Simulation summary

When the reaction AlMe2(OiPr) → AlC4H10O* + CH3* (AlMe2(OiPr) = isopropoxodimethylaluminium) at a full inhibitor layer of (dimethylamino)trimethylsilane (bound by SiMe3(NMe2) → SiC5H14N* + ½ H2; 2.0 per nm²), less one molecule per cell, on bare tungsten(110) (1.48 nm² cell) is calculated with optB88-vdW//r²SCAN+rVV10 (remark: not checked against measurements; from a constrained structure, not a true saddle), the energy of the transition state with respect to the separated reactants is -2.48 eV and the increase in TS energy caused by the inhibitor, relative to the uninhibited surface, each at its best site is 0.06 eV. When Si-N bond breaking by acid hydrolysis (H₃O⁺ in water, Si3N4 cluster model Si(NHSiH₃)(OH)₂-NHSiH₃) (3 further explicit waters, etchant at 1 mol/L, associative path) is calculated with ωB97M-V/C-PCM//B3LYP-D4 (remark: this method missed its lab check; ωB97M-V's Si-N barriers are far below those from measured etch rates), the effective activation Gibbs energy at 25 °C (maximum rise above the lowest preceding minimum, reactants included) is 47.9 kJ mol⁻¹ and the log10 of the pseudo-first-order Eyring rate constant per bond in s⁻¹ at 25 °C and 1 mol/L etchant is 4.4. When a single oxygen vacancy co-decorated with H and F near the amorphous Al₂O₃/amorphous InGaZnO₄ heterointerface (0.2 Å into the amorphous InGaZnO4 from interface 1) is calculated with DFT (r2SCAN) (remark: one site in one model; a lower structure may be missing; not checked against measurements), the defect passivation energy versus isolated H₂ and F₂ molecules, negative if exothermic, EF at mid-gap of amorphous InGaZnO₄ is -5.07 eV and the passivation reaction energy (negative if exothermic) from HF (Fermi level at mid-gap of amorphous InGaZnO4) is -2.25 eV. When the adsorbed product of the step O-Ti(OiPr)3* + H2O → O-Ti(OH)(OiPr)2* + iPrOH (earlier: Ti(OiPr)4 binds at O-H and loses OiPr as iPrOH) on TiO₂(001) (anatase, hydroxylated, terminal OH at 4.7 nm⁻²) (coverage 0.78 per nm²) is calculated with r²SCAN on r²SCAN+rVV10 geometries (remark: the real surface's full reconstruction is left out; the product may have lower forms), the vacuum-level shift upon adsorption (vs. the adsorbate-free surface) is -0.65 eV. When the gas-phase dissociative electron attachment e⁻ + SiCl3(NEt2) → SiCl2(NEt2) + Cl⁻ is calculated with r²SCAN-D4//ωB97X-D3(BJ) (remark: not checked against measurements), the thermochemical threshold at 0 K is 1.03 eV. We ran r²SCAN on r²SCAN+rVV10 geometries on a free-standing (001) film of 6 cation layers cut from polar orthorhombic (Pca21) Hf0.5Zr0.5O2 (polar axis c, Hf and Zr in alternate planes, with 2 × (O replaced by NH) on each face per 26 Å² cell, faces named by its polarization as cut) (remark: not checked against measurements; the film left that phase as it relaxed, and what it became depends on the search; sensitive to the arrangement of H) and found that its vacuum level on the side the polarization points toward minus that on the opposite side is 0.00 eV. When CO2 adsorbed on Al/Ni-terminated NiAl(110) precovered with 8.5 CO per nm² (0.94 nm² cell) is calculated with rev-vdW-DF2 (remark: this method missed its lab check on clean surfaces; it binds differently on the clean surface), the change in adsorption energy relative to the clean surface (positive = weaker binding) is 0.51 eV. When the band of the Si-As stretch of AsH2 bonded to Si (mixed with the motion of the slab's own bonds; one mode per cell) at the reacting site after the step AsH3(g) → AsH2* + H* (at the two atoms of one dimer (bare Si and bare Ge)) on pristine Si(001)(2×1) (2.4 nm² cell) is calculated with DFT (PBEsol) (remark: not checked against measurements; the product may have lower forms; less sure, as it couples to atoms that were held; rough, from few k-points), the in-plane infrared intensity Ix + Iy per cell is 6.8 km/mol. When Pb₃InZr₅ in P6₃/mcm, no. 193 (r2SCAN structure) is calculated with hybrid DFT (HSE06), the average Fermi velocity is 4.10 ×10⁵ m/s. We ran DFT (r2SCAN) on a Zn atom (bonded to 4 O; to 5 O without the defect; 3.26 Å from the defect) at interstitial H (charge -1; as a hydroxyl; nearest metals In at 2.7 Å, In at 2.8 Å, In at 2.8 Å, Ga at 2.9 Å and Zn at 3.3 Å) in amorphous oxide with a metal composition of In:Ga:Zn = 3:1:2 (remark: not checked against measurements; a learned potential made the glass; it may ionize in a larger cell; metals trap two of the electrons, and in HSE06 such forms are almost never as stable as charge +1; without the cell's charged background, about 0.2 eV higher per unit of positive charge; with the core hole its sign may differ) and found that its initial-state Zn 1s binding energy relative to the average for zinc in the defect-free film is -0.25 eV and its initial-state chemical shift of the Zn 1s XPS binding energy from the same atom's defect-free value is 0.12 eV. When the molybdenum film growth reaction Mo(C₆H₆)₂(g) + 6 CH₃CH₂OH(g) → Mo(s) + 6 CH₃CHO(g) + 6 C₂H₄(g) is calculated with optB88-vdW//rev-vdW-DF2 (remark: this method missed its lab check, putting depositions too far uphill), the electronic contribution to the reaction energy is 4.78 eV, the Gibbs reaction energy at 200 °C, all gases at 1 bar each is -0.40 eV, the Gibbs reaction energy at 300 °C, all gases at 1 bar each is -1.32 eV and the Gibbs reaction energy at 400 °C, all gases at 1 bar each is -2.23 eV. When a Ge dangling bond with three Ge back-bonds in the near-interface region of Ge(001) covered by GeO₂ (1.5 Å into the Ge from interface 2, total charge +1, reaction: Ge-H → bare Ge + H in a nearby bond) is calculated with r²SCAN + harmonic transition-state theory (remark: one path at one site in one model; a carrier stays in the bands, so the reacting atoms have another charge; only H's modes are counted; no tunnelling; not checked against measurements), the H/D KIE for the forward step at 125 °C is 1.8, the H/D KIE for the forward step at 400 °C is 1.6, the factor by which the reverse reaction is faster with hydrogen than with deuterium at 125 °C is 1.5 and the factor by which the reverse reaction is faster with hydrogen than with deuterium at 400 °C is 1.4. When SrPd2P2 in I4/mmm (r2SCAN structure) is calculated with DFT (r2SCAN), the G/A (ballistic) across (001) is 0.637 ×10¹⁵ S/m², the G/A (ballistic) across (100) is 0.478 ×10¹⁵ S/m², the G/A (ballistic) across (110) is 0.483 ×10¹⁵ S/m², the G/A (ballistic) across (101) is 0.515 ×10¹⁵ S/m² and the G/A (ballistic) across (111) is 0.498 ×10¹⁵ S/m². When an isolated pair of neutral K and Rb atoms (lowest electronic state found) is calculated with scalar-relativistic r²SCAN, the HOMO eigenvalue at an interatomic distance of 3.25 Å is -2.65 eV and the HOMO eigenvalue at an interatomic distance of 3.5 Å is -2.60 eV. We ran BEEF-vdW on rev-vdW-DF2 geometries on an ordered monolayer of the aminosilane C16H37NSi (O-H* + R-SiMe2(NMe2) → O-SiMe2R* + HNMe2, R = dodecyl) on β-Si3N4(0001) with 6.0 OH and 6.0 NH per nm² (2 molecules per nm², 1 per cell) (remark: not checked against measurements) and found that its reaction energy per molecule relative to the uncoated surface and gas-phase molecules (negative = favorable) is -1.57 eV. When the process HF + SiH₂(OH)(SnH₃) → SiH₂F(OH) + SnH₄ in the aqueous phase (undissociated molecules at 1 mol/L in pure water, no explicit solvent) is calculated with ωB97M-V/SMD//B3LYP-D4 (remark: checked against only a few measurements; the continuum hydrates HF too weakly), the ΔG at 25 °C is -130.9 kJ mol⁻¹ and the electronic reaction energy is -123.3 kJ mol⁻¹. When one He atom in a-Zr₂Al₂O₇ is calculated with transition-state theory on r²SCAN on r²SCAN+rVV10 geometries (remark: not checked against measurements; a learned potential made the glass; uncertain by an order of magnitude or more; a real film may be far more permeable), the log10 permeability in mol/(m s Pa) at 25 °C (dilute-gas limit, median of 5 cells) is -48.7, the log10 permeability in mol/(m s Pa) at 200 °C (dilute-gas limit, median of 5 cells) is -35.7 and the log10 permeability in mol/(m s Pa) at 400 °C (dilute-gas limit, median of 5 cells) is -29.2. When the reaction H(g) + Cl* → HCl(g) (abstraction by a radical) at a surface Si atom on Cl/Si(001)-(2×1) with one subsurface C atom under the active site (2.36 nm² cell) is calculated with HSE06-D3(BJ)//r²SCAN+rVV10 (remark: r2SCAN+rVV10 missed its lab check on barriers), the activation barrier relative to the adsorbed state is 0.40 eV, the ETS − E(separated reactants) is 0.38 eV, the Eb,rev referenced to the adsorbed products is 0.92 eV and the overall energy barrier including desorption (largest rise from any state to a later one) is 0.40 eV. When the gas-phase reaction RuF5 → RuF4 + F is calculated with ωB97M(2)//PBE0-D3(BJ) (remark: not checked against measurements), the heat of reaction, ΔH, at 298 K is 257.2 kJ mol⁻¹. We ran DFT (r2SCAN) on a single Lu adatom on the Lu-terminated (100) surface of C15-Al₂Lu (ideal cut, lowest-energy termination) (remark: not checked against measurements; its lowest form is Lu on Al's site plus Al adatom; uses lower magnetic states in which it wasn't relaxed; this ideal face wouldn't be stable in equilibrium) and found that its Vineyard attempt frequency (along the faster of two perpendicular surface axes) is 7.6 THz and its magnitude of the saddle's imaginary frequency (along the faster of two perpendicular surface axes) is 1.0 THz. We ran PBE0-D3(BJ) on gaseous Ta(NMe2) and found that its central-atom-to-ligand Ta-N distance is 1.917 Å, its intrinsic atomic orbital charge on the central Ta is 0.16 e and its atoms-in-molecules (AIM) charge of the central Ta atom is 0.48 e. We ran HSE06 on r²SCAN geometries on an In atom (neighbours O at 2.03, 2.13, 2.16, 2.22 and 2.29 Å; nearest metal Zn at 3.07 Å; 2.91 Å from the defect) at interstitial H (charge +1; as a hydroxyl; nearest metals Zn at 2.4 Å, Zn at 2.4 Å, In at 2.6 Å, Zn at 2.7 Å and In at 2.9 Å) in InGaZnO₄ quenched into the amorphous state at 3 K ps⁻¹ (remark: such values missed their lab check, which had only other elements; a learned potential made the glass) and found that its C_Q (e²qQ/h) of ¹¹⁵In is -279 MHz and its quadrupolar asymmetry parameter ηQ is 0.61. We ran LC-ωPBE-D3(BJ)/SMD//B3LYP-D4 on Si–N bond cleavage in Si(CH₂SiH₃)(OH)₂-NHSiH₃ (a cluster model of SiCN) by H₃PO₄ in aqueous solution (3 further explicit waters, etchant at 1 mol/L, associative path) (remark: this method missed its lab check; the change with temperature is unreliable; ωB97M-V's Si-N barriers are far below those from measured etch rates) and found that its log10 of the pseudo-first-order Eyring rate constant per bond in s⁻¹ at 80 °C and 1 mol/L etchant is 5.3 and its log10 of the pseudo-first-order Eyring rate constant per bond in s⁻¹ at 160 °C and 1 mol/L etchant is 4.6. When the reaction [C4H10O3P]* + Ru(tmm)(CO)3 → [C4H10O3P]Ru(tmm)(CO)2* + CO (Ru(tmm)(CO)3 = tricarbonyl(trimethylenemethane)ruthenium) at a full inhibitor layer of butylphosphonic acid (bound by BuPO3H2 + OH* → PC4H10O3* + H2O; 1.4 per nm²) on amorphous WO₃, OH coverage 4.1 nm⁻² (native WOx model) (1.46 nm² cell) is calculated with rev-vdW-DF2//r²SCAN+rVV10 (remark: not checked against measurements; from a constrained structure, not a true saddle; its electronic state is in doubt; may be too low, as electrons probably enter the slab's coarsely sampled conduction band; one patch of a glass that a learned potential made), the energy of the transition state with respect to the separated reactants is 1.45 eV and the activation energy from the adsorbed state is 2.08 eV.